Computed values

CsNbS6 (space group Cc)
functional: r²SCAN+rVV10
average Bader volume per Cs atom: 38.2 Å³
average Bader volume per Nb atom: 11.5 Å³
average Bader volume per S atom: 26.5 Å³

cubic Fe4PtZr (space group F-43m)
functional: DFT-r2SCAN
real permittivity ε′ at 633 nm: -5.2
optical dielectric constant (imaginary part, 633 nm): 29

monoclinic AgIn3Sr2 (space group Cm)
functional: DFT-r2SCAN
plasma energy: 3.40 eV
rms Fermi velocity ⟨v_F²⟩^(1/2): 4.96 ×10⁵ m/s
ρ0λ product: 24.0 ×10⁻¹⁶ Ω m²
smallest principal plasma frequency: 2.79 eV
ħω_p (max): 4.04 eV
ρ0λ along the best axis: 18.4 ×10⁻¹⁶ Ω m²

tetragonal Au8Nb (space group I4/mmm)
functional: DFT-r2SCAN
imaginary part of the interband dielectric function at 0.5 eV: 115
imaginary part of the interband dielectric function at 0.75 eV: 61
imaginary part of the interband dielectric function at 1 eV: 34
imaginary part of the interband dielectric function at 1.25 eV: 32
imaginary part of the interband dielectric function at 1.5 eV: 23
imaginary part of the interband dielectric function at 2 eV: 15

tetragonal BaPPd2Sn (space group P4/nmm), 119Sn Mössbauer spectrum
functional: DFT-r2SCAN
Sn isomer shift relative to CaSnO3 or SnO2: 2.00 mm/s
Mössbauer quadrupole splitting of tin: 1.29 mm/s
zz component of the Sn electric-field-gradient tensor in its principal axis system: -15.5 ×10²¹ V/m²
Sn quadrupolar asymmetry parameter ηQ: 0.00

monoclinic FeO6SrTe (space group C2)
functional: r²SCAN+U
opposite-spin valence band edge below the VBM: 0.89 eV
opposite-spin conduction band edge above the CBM: 1.25 eV

CsMgInCl6 (space group P312)
functional: r²SCAN+rVV10 shifted to the HSE06 gap
n⊥c (λ = 589 nm): 1.67
refractive index nc at 589 nm: 1.66

Ni4IrPd (space group P4/mmm)
functional: DFT-r2SCAN
electronic density of states at the Fermi level N(EF): 1.39 per eV per atom